DFT (PBE) gives AuPdSn2 in P-31m a lowest zone-centre optic mode frequency (negative when imaginary) of 26.12 cm-1. DFT (PBEsol) predicts that Ga₂PAs in P3m1 (biaxially strained by -3% in the (10-10) plane) has a lowest zone-centre optic mode frequency (negative when imaginary) of 53.34 cm-1. AM05 predicts that cubic WO₃ (biaxially strained by +1% in the (001) plane) has a lowest zone-centre optic mode frequency (negative when imaginary) of -325.3 cm-1. PET-MAD-S 1.6 (machine-learned potential) predicts that Mg₄S₃Te in P3m1 has a lowest zone-centre optic mode frequency (negative when imaginary) of 46.37 cm-1. PET-MAD-S 1.6+D3(BJ) (machine-learned potential) predicts that Ta₂Nb₄AsP₅ in Imm2 has a lowest zone-centre optic mode frequency (negative when imaginary) of 55.43 cm-1. PET-OMat-S (machine-learned potential) gives the Gd-Au-Ga-Bi compound Gd₂Au₂GaBi in P-6m2 a lowest zone-centre optic mode frequency (negative when imaginary) of -71.93 cm-1. Stillinger-Weber (force field) predicts that Zn₂SSe in P3m1 (+2% biaxial strain in (0001), no Poisson relaxation) has a lowest zone-centre optic mode frequency (negative when imaginary) of 97.35 cm-1. SevenNet-l3i5+D3(BJ) (machine-learned potential) predicts that Mg₂PCl in R3m has a lowest zone-centre optic mode frequency (negative when imaginary) of 66.85 cm-1. RPBE predicts that MgSiNSb in P3m1 has a lowest zone-centre optic mode frequency (negative when imaginary) of 116.7 cm-1. DFT (PBE) gives L10 MnGa a lowest zone-centre optic mode frequency (negative when imaginary) of 148.2 cm-1. SevenNet-0 (machine-learned potential) predicts that Hf₂TiC₂O in I4/mmm has a lowest zone-centre optic mode frequency (negative when imaginary) of 110.5 cm-1. non-SCC DFTB (tight binding) predicts that β-quartz SiO₂ (+4.5% biaxial strain in (0001), no Poisson relaxation) has a lowest zone-centre optic mode frequency (negative when imaginary) of 131.2 cm-1. PBE+D3(BJ) gives diaspore (HAlO₂) a lowest zone-centre optic mode frequency (negative when imaginary) of 168.2 cm-1, an ε∞ (isotropic average) of 3.087 and a mean long-wavelength refractive index of 1.757. Experiment gives it a refractive index of 1.72 (diaspore, at 589 nm). EAM (force field) gives AlCu in R-3m (remark: doubtful: it relaxed to a cell whose proportions differ from the given one's by over 8%) a lowest zone-centre optic mode frequency (negative when imaginary) of 113.5 cm-1. DFT (PBE) predicts that AlBNAs in R3m has a lowest zone-centre optic mode frequency (negative when imaginary) of 157.1 cm-1. PET-OMAD-S (machine-learned potential) predicts that InGa2P3 in P3m1 (-3.6% biaxial strain in the (11-20) plane, other dimensions held) has a lowest zone-centre optic mode frequency (negative when imaginary) of 41.38 cm-1. SevenNet-0 (machine-learned potential) gives Mg2OsH6 in Fm-3m (+2% biaxial strain in the (111) plane) a lowest zone-centre optic mode frequency (negative when imaginary) of 109.2 cm-1. PET-OMat-S+D3(BJ) (machine-learned potential) predicts that vacancy-ordered double perovskite Rb2HfCl6 in Fm-3m has a lowest zone-centre optic mode frequency (negative when imaginary) of 22.40 cm-1. PET-MAD-S 1.6 (machine-learned potential) predicts that the zirconium vanadium silicide ZrVSi₂ in Immm has a lowest zone-centre optic mode frequency (negative when imaginary) of 13.55 cm-1. SevenNet-0 (machine-learned potential) predicts that the Mo-Co compound Mo₂Co in I4/mcm has a lowest zone-centre optic mode frequency (negative when imaginary) of 89.19 cm-1. DFT (PBE) predicts that an isolated sheet of gallium sulfide GaS (uniaxial strain of +6% in the sheet plane, transverse to the shortest primitive vector) has a lowest zone-centre optic mode frequency (negative when imaginary) of 65.87 cm-1. MACE-MPA-0 (machine-learned potential) gives the gallium aluminum phosphide GaAlP₂ in P-4m2 a lowest zone-centre optic mode frequency (negative when imaginary) of 117.6 cm-1. DFT (PBE) predicts that Hg₄SeTe₃ in P-43m (uniaxial strain ∥ [111]: -3.6%) has a lowest zone-centre optic mode frequency (negative when imaginary) of 13.04 cm-1. PBE+D3(BJ) gives As₂SeTe₂ in R3m a lowest zone-centre optic mode frequency (negative when imaginary) of 30.07 cm-1. PET-OMat-S (machine-learned potential) predicts that the lanthanum scandium oxide LaScO₃ in P3m1 has a lowest zone-centre optic mode frequency (negative when imaginary) of 126.0 cm-1. DFT (r2SCAN) predicts that the Pt-In compound PtIn₂ in Fm-3m (biaxially strained by -2% in the (001) plane) has a lowest zone-centre optic mode frequency (negative when imaginary) of 129.2 cm-1. PBE+D3(BJ) predicts that InGaSSe in P-6m2 (-1% uniaxial strain along [1-100]) has a lowest zone-centre optic mode frequency (negative when imaginary) of 17.00 cm-1. DFT (PBEsol) gives Y2ScGaN4 in Cm a lowest zone-centre optic mode frequency (negative when imaginary) of 65.66 cm-1. EAM (force field) gives the Fe-Pt-Pd compound Fe₆PtPd₅ in P4/mmm a lowest zone-centre optic mode frequency (negative when imaginary) of 39.29 cm-1. DFT (PBE) gives GeS₂O₆ in P2₁/c a lowest zone-centre optic mode frequency (negative when imaginary) of 96.13 cm-1. PET-OMat-S (machine-learned potential) predicts that Li₄Mn₄PAs₃ in P4mm has a lowest zone-centre optic mode frequency (negative when imaginary) of 44.67 cm-1. PET-OMat-S+D3(BJ) (machine-learned potential) gives Ga₂TeSe in P-6m2 (at 1 GPa) a lowest zone-centre optic mode frequency (negative when imaginary) of 22.90 cm-1.